Hf3Ti3In2 [C222, #21]
functional: r²SCAN+D3(BJ)-ATM
ΔH_mix relative to Ti3In (I4/mmm) and Hf3In (I4/mmm): 24.01 meV/atom